Simulation summary

We ran PBEsol on SiO2 in P21 and found that its calculated band gap is 5.6 eV. In the lab, SiO2 (amorphous, fused silica) shows a band gap of 9.0 eV (298 K).
When trigonal ScAlSi2 in P-3m1 (in the YAlSi2 lattice) is calculated with OFR2, the density of states within about 0.2 eV of the Fermi level is 0.318 states/eV per atom.
When trigonal magnesium hexafluorotitanate (MgTiF6) in P-31c is calculated with r²SCAN, the calculated smallest direct gap is 5.336 eV.
When Mg2BeCd3Te6 in P3m1 is calculated with LDA, the calculated band gap is 0.9 eV.
When orthorhombic VHf2TaSi4 in Pmmm (under an applied pressure of 3 GPa) is calculated with r²SCAN, the density of states within about 0.2 eV of the Fermi level is 0.442 states/eV per atom.
We ran PBEsol on monoclinic LiGaSnSe4 in C2 and found that its volume is 26 Å³ per atom.
When rhombohedral TiMoSi6C8 in R3m (under an applied pressure of 5 GPa) is calculated with PET-OMat-S (machine-learned potential), the volume is 11 Å³ per atom.
We ran PET-MAD-S 1.6 (machine-learned potential) on ZrPdSi in Pnma (+3% biaxial strain in the (001) plane) and found that its energy relative to the unstrained cell is 24.62 meV/atom and its mean in-plane stress, positive in tension is 7.777 GPa.
When rhombohedral ordered In0.5Ga0.25Al0.25P in R3m is calculated with PBEsol, the volume is 23 Å³ per atom.
When monoclinic PtZrSe3Te in Pm (-0.75% [001] uniaxial strain) is calculated with HSE06 (remark: doubtful), the calculated smallest direct gap is 0.390 eV.
When HfRhGa in Pnma is calculated with HSE06, the calculated band gap is 0.0 eV.
When InBi in P4/nmm (-3.6% biaxial strain in the (100) plane, other dimensions held) is calculated with HSE06, the calculated band gap is 0.0 eV.
We ran PET-OMat-S (machine-learned potential) on orthorhombic LuSe2 in Pmmn (uniaxial strain ∥ [100]: +3%, transverse dimensions constant) (remark: doubtful: the cells may differ in a second way, such as a distortion that only some of them made, so their differences needn't come from the stated change) and found that its energy relative to the unstrained cell is -4.955 meV/atom and its uniaxial stress, positive in tension is 2.901 GPa.
We ran HSE06 on wolframite indium niobate (+2% biaxial strain parallel to (001)) and found that its calculated band gap is 4.8 eV.
When tetragonal CuAl3As2Se2 in P-4m2 is calculated with HSE06, the calculated band gap is 2.1 eV.
We ran LDA on orthorhombic LaZn2GeC in Cmcm (+0.8% biaxial strain parallel to (001)) and found that its density of states within about 0.2 eV of the Fermi level is 0.417 states/eV per atom.